Computed values

r2SCAN with HSE06 band edges gives Li on the Zn site in MgZnO2 (magnesium zinc oxide) (No. 26) (ordered alloy, under the most favorable growth conditions for the defect, Δμ_Li = -2.48 eV and Δμ_Zn = -2.18 eV relative to the elemental phases) (remark: the host itself is unstable; the chemical potentials are unsure; not checked against measurements) a ΔEf(q = +1) with the Fermi energy at the VBM of 2.01 eV, a ΔEf(q = -1) with the Fermi energy at the VBM of 2.88 eV and a formation energy (EF = Eg/2) of 0.94 eV.
transition-state theory on RPBE//r2SCAN+rVV10 gives the etch step (*Ge)(*GeH)GeF2 + HF(g) + HF(g) → (*GeH)GeF3 + *GeH + HF(g) (HF breaking the Ge-Ge back bond, with a second HF as the proton's relay; once the site has reacted with 1 HF) on Ge(110), with one H on each top Ge atom (1.36 nm² cell) (remark: r2SCAN+rVV10 missed its lab check on barriers; a higher saddle may lie on the way; the relay never takes the proton) a log base 10 of the per-second reaction rate constant of the adsorbed species at 25 °C of -13.7, a log base 10 of the per-second reaction rate constant of the adsorbed species at 250 °C of -2.4 and a log base 10 of the per-second reaction rate constant of the adsorbed species at 600 °C of 3.6.
ωB97M(2) with measured sublimation enthalpies gives the reaction MoCp2Cl2(g) + 2 CH3CH(CH3)OH(g) → Mo(s) + 2 CpH(g) + 2 CH3C(CH3)O(g) + 2 HCl(g) (remark: the same calculation in ωB97M-V missed its lab check) a ΔrH(298 K) of 2.43 eV.
harmonic transition-state theory on rev-vdW-DF2 gives H loss from SiH2I2* to give SiHI2* and H* on the Si-terminated (10-12) facet of NbSi2 already carrying 16.3 F adatoms per nm² (slab cell with a surface area of 1.53 nm²) (remark: this method missed its lab check on clean surfaces' barriers; the surface itself rearranges; it may split as it lands; the layer has a lower arrangement that the search missed; the layer rearranges into a higher form than its reference, and a lower one may exist; may include a further rebuilding of the surface; only an estimate, as no saddle converged) a log10(k1/s⁻¹), forward step, T = 200 °C of -9.5, a log10(k1/s⁻¹), forward step, T = 300 °C of -5.6 and a log10(k1/s⁻¹), forward step, T = 400 °C of -2.8.
r2SCAN+rVV10 predicts that the band of the bend of OH bonded to Ga and In (the 4th highest in wavenumber of 4 such; one mode per cell) at the reacting site before the step O-H* + O-AlCl2* → (O)2AlCl* + HCl (earlier: AlCl3 monomer binds at O-H and loses Cl as HCl) on a-InGaZnO4 surface at a coverage of 6.9 OH/nm² (1.2 nm² per periodic cell) (remark: such values missed their lab check in r2SCAN+rVV10; one small patch, and a learned potential made the glass; other bonds also changed, which the equation doesn't show) has a band position (harmonic approximation) of 600 cm⁻¹ and a harmonic vibrational frequency upon H-to-D isotopic substitution of 466 cm⁻¹.
PBEsol on r2SCAN+rVV10 geometries gives (001)-oriented polar orthorhombic Hf0.5Zr0.5O2 (space group Pca2_1) between short-circuited zirconium-terminated ZrB2(0001) electrodes (ferroelectric: ordered alloy, 8 cation layers, single domain, electrodes: AlB2-type ZrB2 strained to the ferroelectric, interfaces: abrupt, polarization reference: cubic fluorite) (remark: the same calculation in r2SCAN+rVV10 missed its lab check; includes any change in the interface's bonding) an n-type SBH difference between polarization states (away from minus toward the electrode) of 0.64 eV.
r2SCAN with HSE06 band edges + a hydrogenic model with r2SCAN's band mass gives Li at an interstitial site in zinc-blende AlP (No. 216) (remark: a lower state may be missing) a donor level (+/0) above Ev of 2.23 eV and a donor level (+/0) below Ec of 0.05 eV.
DD-PBE0 gives interstitial H in amorphous In-Ga-Zn oxide (In:Ga:Zn = 1:3:2) (remark: a learned potential made the glass; the activation energy is too high, to judge by measurements) a standard deviation over samples of the barrier to long-range migration out of the deepest site, charge state +1 of 0.14 eV.
PBE0-D3(BJ)/SMD//B3LYP-D4 gives the aqueous oxidation of the Ge-Ge bond of GeH3-GeH3 (a cluster model of germanium) by ClO⁻ (+3 explicit H2O, 1 M etchant, 1-step oxidation) (remark: this method missed its lab check) a complexation free energy at 25 °C (reactant complex minus separated reactants) of 31.5 kJ/mol, a Gibbs energy of the transition state relative to the separated reactants (2 Ge-O bonds form, Ge-Ge breaks and O-Cl breaks, 25 °C) of 115.8 kJ/mol and a Gibbs energy ΔG of the post-reactive complex relative to the reactants at infinite separation (25 °C) of -295.2 kJ/mol.
DD-PBE0 on HSE06 geometries predicts that Ti on Zr's site next to interstitial F in monoclinic ZrO2 (P21/c) (charge -2, spin 1/2, about C1 symmetry, nucleus: Zr with 7 O at 2.03 to 2.33 Å, 3.74 Å from the atom with the most spin) (remark: hardly checked against measurements for such a metal; the isotropic part lacks core polarization) has a Zr-91 spin-dipolar hyperfine constant A_dip (A∥ = A_iso + 2A_dip) of -0.66 MHz.
LAK on r2SCAN geometries gives an O atom (bonded to 1 In and 2 Ga; 2.98 Å from the defect) at an O vacancy (charge 0; the missing O was bonded to 1 In, 1 Ga and 1 Zn; nearest metals Ga at 1.5 Å, In at 1.6 Å, Zn at 2.2 Å, Ga at 3.3 Å and Ga at 3.6 Å) in In-Ga-Zn oxide (amorphous, 1:4:1 metal atomic ratio) (remark: such values missed their lab check; a learned potential made the glass) a C_Q(¹⁷O) of 5.12 MHz.
PBEsol on HSE06 geometries predicts that Ge on the Al site paired with Zn on the Al site in wurtzite AlN (No. 186) (charge -1, spin 1/2, about C1 symmetry, nucleus: N with 3 Al at 1.87 to 1.89 Å and 1 Ge at 1.99 Å, 1.99 Å from the atom with the most spin) (remark: this charge is never the stable one) has an a_iso(¹⁴N) of 70.5 MHz, a dipolar hyperfine coupling T of ¹⁴N (A∥ = A_iso + 2T) of 5.53 MHz, a ¹⁴N quadrupole coupling constant e²qQ/h of 1.50 MHz and a spin density integrated over the atom's Voronoi cell of 0.132 electrons.
HSE gives interstitial Cl in amorphous In-Ga-Zn-O with an In:Ga:Zn atomic ratio of 5:1:3 (EF at the CBM, referenced to ½Cl2) (remark: a learned potential made the glass; not checked against measurements) a std. dev. of formation energy over sites, q = -1 of 0.60 eV.
r²SCAN gives ZnTe (zinc telluride) (No. 216) (shear plane (111), shear direction [-1-12], remaining stresses zero) a bond distance r_Zn–Te (bond with the largest elongation, shear strain 35%) of 3.019 Å.
rev-vdW-DF2 gives the band of the up-and-down vibration of H bonded to three Ru (one mode per cell) at the reacting site after the step aniline → NHPh* + H* (aniline dissociates at a bond to H) on clean Ru(0001) (1.0 nm² per periodic cell) (remark: not checked against measurements; the product may have lower forms) an IR intensity per cell with the field normal to the surface of 0.2 km/mol.
HSE predicts that H at an interstitial site in zinc-blende GaP (No. 216) (total magnetization (μB): 1 for q = 0, 0 for q = -1, metastable minimum for q = 0) (remark: one charge is never the lowest (negative U); such barriers missed their lab check, and real ones can be far lower) has a Marcus hole-capture barrier, q = -1 of 0.03 eV.
PBEsol ΔSCF on r2SCAN+rVV10 geometries gives a surface O atom (bonded to Ti, and to Ti of the adsorbate; accepting an H bond from O; 0.1 Å above the adsorbate-free surface's top heavy atom) beside the adsorbed product of the step O-H* + Ti(NEt2)4 → O-Ti(NEt2)3* + HNEt2 on TiO2(001) (anatase, hydroxylated, terminal OH at 4.7 nm⁻²) (0.78 nm⁻² coverage) (remark: its lab check passed, but had no case like this; the real surface's full reconstruction is left out; the product may have lower forms) an O 1s BE (vs. E_vac of the adsorbate-free surface, one-point calibration to experiment) of 535.61 eV and a XPS chemical shift of O 1s from the substrate component of -0.08 eV.
PW6B95-D3(BJ)//ωB97X-D3(BJ) predicts that Al(CH3CH(CH3)O)(CH3)2(g) + HBr(g) → Al(CH3CH(CH3)O)(CH3)Br(g) + CH4(g) (remark: the same calculation in ωB97M-V missed its lab check on activation energies) has an activation enthalpy ΔH‡ at 298 K for the singlet pathway from isolated reactants of 2.3 kJ/mol.
RPBE gives diffusion of the pair of substitutional Sb and a vacancy on Si sites along the coincidence interface of tetragonal MoSi2(110) with Ti-terminated TiN(111) (matched at 4:9 surface cells, rotated by 0.1°, TiN strained by 0.9% and 0.6%) (remark: the same calculation in r2SCAN missed its lab check; an idealized interface) an E_seg relative to the same defect in bulk MoSi2 (negative = bound) of -1.20 eV.
r²SCAN predicts that an O atom (bonded to 3 Ga; 2.76 Å from the defect) at interstitial H (charge -1; as H on metal; nearest metals Zn at 1.6 Å, Ga at 1.8 Å, Ga at 2.7 Å, Ga at 2.8 Å and Ga at 2.8 Å) in amorphous Ga-Zn-O with Ga:Zn = 5:1 (remark: such values missed their lab check; a learned potential made the glass; usually not the lowest form at this charge) has a C_Q(¹⁷O) of 6.04 MHz and an electric field gradient asymmetry parameter of 0.16.
optB86b-vdW on r2SCAN geometries predicts that Sn on the Ti site in TiSi2 (titanium silicide) (No. 63) (chemical potentials bounded by the elemental phases or spontaneous vacancy formation, competing compounds not considered) (remark: not checked against measurements) has a defect formation energy of dissolved Sn, Ti-rich chemical potentials, bulk Sn reference of 5.96 eV and a defect formation energy of dissolved Sn, Si-rich chemical potentials, bulk Sn reference of 4.26 eV.
PBEsol ΔSCF on HSE06 geometries predicts that an O atom (bonded to 2 Si at 1.61 to 1.62 Å with an angle of 138°; 3.1 Å from the defect's centre; 2.3 Å into the amorphous SiO2 from the interface) at an O vacancy with added F (charge +1; 0.5 Å into the amorphous SiO2 from the interface) in a stack of amorphous SiO2 on an amorphous InGaZnO4 substrate (structural model 2) (remark: atoms' shifts narrowly missed their lab check; one small model of the interface; includes a wider rearrangement of the stack) has a defect-induced shift in the O 1s binding energy of the same atom of -0.42 eV, an initial-state term of ΔEB(O 1s) relative to the same atom in the defect-free model of -0.93 eV and a final-state term of ΔEB(O 1s) relative to the same atom in the defect-free model of 0.51 eV.
ωB97X-D3(BJ) predicts that the gas-phase ligand exchange Rh(acac)(cod) + SiH2Cl2 → RhH(cod) + SiHCl2OC(CH3)(CHC(CH3)(O)) (acac: acetylacetonate, cod: 1,5-cyclooctadiene) has a distance between the newly bonded Rh and H atoms in the first product of 1.59 Å, a BO_Mayer(Rh–H) of the new bond in product 1 of 0.89, a Hirshfeld stockholder charge on the first product's rhodium atom of 0.26 e, a length of the new silicon–oxygen bond in the second reaction product of 1.72 Å, a Si–O Mayer bond order in the second product (new bond) of 1.53 and a Hirshfeld charge on Si in the second product of 0.37 e.
PBEsol ΔSCF on r2SCAN+rVV10 geometries predicts that a P atom (bonded to 3 Cl, and to Al of the surface) of intact adsorbed PCl3 on bare, unpassivated (0001) surface of the α polymorph of Al2O3 (0.73 nm⁻² coverage) (remark: not checked against measurements; at best metastable, as a reacted form is lower; less sure, as electrons probably drifted into a level that the hole pulls down) has a P 2p3/2 CLS relative to P coordinated to 3 Cl in an isolated PCl3 molecule of -0.49 eV.
r2SCAN+rVV10 predicts that one F atom on suspended monolayer hexagonal BN with a single B vacancy, its 3 rim atoms substituted with O (remark: not checked against measurements; roughly relaxed, and needn't be a minimum or a saddle) has a total energy referenced to the isolated atom, held at the widest channel's constriction of 4.49 eV.
ωB97M-V//ωB97X-D3(BJ) predicts that the gas-phase reaction MoH2Cp2 + SiCl4 → MoHCp2Cl + SiHCl3 has an Eckart κ(T) for the highest transition state at T = 100 °C of 1, an Eckart κ(T) for the highest transition state at T = 200 °C of 1, an Eckart κ(T) for the highest transition state at T = 300 °C of 1 and an Eckart κ(T) for the highest transition state at T = 400 °C of 1.
GGA-PBEsol gives a 6-atom Al cluster on bare RuO2(110) (unreacted with the surface) (remark: the same calculation in r2SCAN+rVV10 missed its lab check; a larger cell may hold a lower, longer shape; rests on an intact structure that is metastable against reacting with the surface; the slab's magnetism may be an artefact) a heaped or upright form energy, taken relative to the flat-lying form of 0.97 eV.
r²SCAN gives an O atom (bonded to 1 In and 3 Zn; 3.38 Å from the defect) at an O vacancy (charge +2; the missing O was bonded to 2 In and 1 Zn; nearest metals Zn at 2.2 Å, In at 2.6 Å, In at 2.6 Å, Zn at 2.9 Å and In at 3.1 Å) in In-Ga-Zn oxide (amorphous, 3:1:2 metal atomic ratio) (remark: not checked against measurements; a learned potential made the glass; without the cell's charged background, about 0.2 eV higher per unit of positive charge; with the core hole its sign may differ) an initial-state O 1s core-level binding energy shift relative to the O average in the defect-free film of -0.13 eV and an O 1s binding energy shift in the initial-state approximation, relative to the same atom without the defect of 0.39 eV.
r2SCAN with half a core hole predicts that an O atom (neighbours Zn at 1.96 Å (which has 4 O), Zn at 1.98 Å (4 O), Zn at 2.01 Å (4 O), In at 2.20 Å (6 O); 2.57 Å from the defect) at an O vacancy (charge 0; the missing O was bonded to 1 Ga and 3 Zn; nearest metals Ga at 1.4 Å, Zn at 1.7 Å, Zn at 2.0 Å, Zn at 2.2 Å and In at 2.9 Å) in In-Ga-Zn oxide (amorphous, 1:1:2 metal atomic ratio) (remark: such values missed their lab check; a learned potential made the glass) has an E_onset(with defect) − E_onset(without defect) for the same atom's O K-edge absorption of -0.14 eV and a shift in the center of gravity of the O K-edge absorption relative to the same atom without the defect of -0.09 eV.
r²SCAN gives Sb at an Cu site in a-Cu50Zr50 (sample mean, one value per site) (remark: not checked against measurements; a learned potential made the glass) an energy of substitution with Sb and Cu chemical potentials taken from the bulk elements of -0.86 eV.
r²SCAN predicts that an O atom (bonded to 1 Ga and 2 Zn; 2.94 Å from the defect) at interstitial H (charge -1; as H on metal; nearest metals Zn at 1.7 Å, Ga at 1.7 Å, Ga at 2.7 Å, Zn at 2.8 Å and Zn at 3.1 Å) in amorphous Ga-Zn-O with Ga:Zn = 1:2 (remark: not checked against measurements; a learned potential made the glass; usually not the lowest form at this charge; without the cell's charged background, about 0.2 eV higher per unit of positive charge; with the core hole its sign may differ) has an initial-state O 1s core-level binding energy shift relative to the O average in the defect-free film of -0.02 eV and an O 1s binding energy shift in the initial-state approximation, relative to the same atom without the defect of 0.05 eV.
GGA-PBEsol predicts that monoclinic (P21/c) Hf0.5Zr0.5O2 with Al on 6.25% of the cation sites, Ti on 3.12% of the cation sites and compensating vacancies on 1.56% of the O sites (stress-free, one quasi-random Zr15Hf14Al2TiO63 cell) has a mean static dielectric constant at fixed strain of 19.9, a smallest principal component of the clamped static dielectric tensor of 16.3, an intermediate principal static dielectric constant at constant strain of 20.3 and a highest principal component of the static clamped-strain permittivity of 23.1.